{"compound": "In3Ag2PdLa3 (10-10) surface", "space_group": "#189", "system": "outermost layer La, subsurface Ag", "method": "DFT-r2SCAN", "surface energy γ [J/m²]": 1.00}
{"compound": "CdCuAgSiTe4", "space_group": "#82", "system": "F dopant on a Te site", "method": "DFT-HSE06", "E(+/0) - E_VBM [eV]": 1.15, "E_CBM - E(+/0) [eV]": 0.01}
{"compound": "zinc-blende ZnSe", "space_group": "F-43m", "system": "Cl on Se's site next to interstitial H", "method": "DFT-HSE06", "μ_spin(q = 0) [μB]": 0}
{"compound": "TeSe2", "space_group": "#166", "system": "Nb dopant on a Te site", "method": "DFT-HSE06", "E(+/0) - E_VBM [eV]": 0.41, "E_CBM - E(+/0) [eV]": 0.00}
{"compound": "Rh3Hf2Ca (001) surface", "space_group": "#123", "system": "outermost layer a half layer of Ca, subsurface Rh", "method": "DFT-r2SCAN", "mean in-plane tensile surface stress [N/m]": 1.8}
{"compound": "4H-SiC", "space_group": "#186", "system": "As dopant on a Si site paired with a N interstitial defect", "method": "DFT-HSE06", "E(2+/+) - E_VBM [eV]": 0.26, "E_CBM - E(2+/+) [eV]": 2.88, "E(+/0) - E_VBM [eV]": 1.65, "E_CBM - E(+/0) [eV]": 1.49}
{"compound": "In(SeO3)(OH)", "space_group": "P-1", "system": "Mg on In's site, site 2i at 0.31 0.69 0.49", "method": "r2SCAN with HSE06 band edges", "remark": "further charges may be stable", "unpaired electron count at charge +2": 1, "unpaired electron count at charge 0": 1, "unpaired electron count at charge -1": 0.00}
{"compound": "Ba3S4I2", "space_group": "C2/c", "system": "interstitial H", "method": "r2SCAN+rVV10 with HSE06 band edges", "E_ZPL (electron capture, initial charge +1) [eV]": 1.91, "lattice relaxation energy for electron capture by the +1 charge state [eV]": 1.44, "mean phonon energy of the q → q − 1 electron-capture transition with q = +1 [meV]": 45, "lower bound on the electron–phonon coupling strength (Huang–Rhys S) for electron capture at defect charge +1": 32.0, "classical electron capture barrier for charge state +1 [eV]": 0.04}
{"compound": "Li2HfO3", "space_group": "C2/c", "system": "Li vacancy, site 4e at 0 0.92 0.25", "method": "r2SCAN with HSE06 band edges", "remark": "further charges may be stable", "unpaired electron count at charge +3": 0.00, "unpaired electron count at charge 0": 1, "unpaired electron count at charge -1": 0.00}
{"compound": "Sr3Ca3Au4", "space_group": "Amm2", "system": "(010) surface, ending in Sr over SrCaAu2", "method": "DFT-r2SCAN", "work function [eV]": 2.64}
{"compound": "BaRh2GaGe", "space_group": "I4mm", "system": "(101) surface, ending in half a plane of Ba over Rh and Ge", "method": "DFT-r2SCAN", "work function [eV]": 2.57}
{"compound": "Cu2USi2 (103) surface", "space_group": "#139", "system": "outermost layer Cu, subsurface Si", "method": "DFT-r2SCAN", "surface energy γ [J/m²]": 1.47}